Simulation summary

According to PBEsol, LaCrCoSi$_2$ (P4/nmm, No. 129) has a G of 68 GPa and a Young's modulus of 172 GPa.

According to r2SCAN, CaNiPd6 (Fm-3m) has a G of 44 GPa and a Young's modulus of 119 GPa.

According to r2SCAN+rVV10, K$_2$SrTe$_2$ (P$\bar{3}$m1, No. 164) has a G of 10 GPa and a Young's modulus of 25 GPa.

According to r2SCAN, Cr$_6$Ga$_2$GeCN$_2$ (R$\bar{3}$m, No. 166) has a G of 77 GPa and a Young's modulus of 194 GPa.

According to r2SCAN, CsCl-type RuSi (Pm-3m) has a G of 119 GPa and a Young's modulus of 313 GPa.

At the r2SCAN level, Y3BO3N2 (P-6m2) shows a G of 43 GPa and a Young's modulus of 117 GPa.

At the r2SCAN level, CrRu$_2$Rh$_2$ (R$\bar{3}$m, No. 166) shows a G of 137 GPa and a Young's modulus of 349 GPa.

According to r2SCAN+U, K$_4$Fe$_{12}$O$_{19}$(OH)$_2$ (C2/m, No. 12) has a G of 43 GPa and a Young's modulus of 113 GPa.

According to r2SCAN, Hf$_3$ZrCrFeAl$_6$ (P3m1, No. 156) has a G of 94 GPa and a Young's modulus of 224 GPa.

According to r2SCAN+U, MnF3 (R-3) has a G of 28 GPa and a Young's modulus of 55 GPa.

At the r2SCAN level, K8SrCdW4ReO20(AsO4) (P1) shows a G of 12 GPa and a Young's modulus of 31 GPa.

At the r2SCAN level, Mn$_2$PN$_3$ (Cmc2$_1$, No. 36) shows a G of 69 GPa and a Young's modulus of 183 GPa.

According to r2SCAN+rVV10, HgCdO2 (Pmma) has a G of 31 GPa and a Young's modulus of 87 GPa.

At the r2SCAN level, Tc4CN (P-6m2) shows a G of 210 GPa and a Young's modulus of 530 GPa.

At the r2SCAN level, orthorhombic NbO(PO$_4$) (Pnma, No. 62) shows a G of 60 GPa and a Young's modulus of 159 GPa.

At the r2SCAN+U level, FeO (C2/c, No. 15) shows a G of 52 GPa and a Young's modulus of 139 GPa. Measurements on FeO (wüstite, Fm-3m) find a shear modulus of 47 GPa (298 K, polycrystalline average).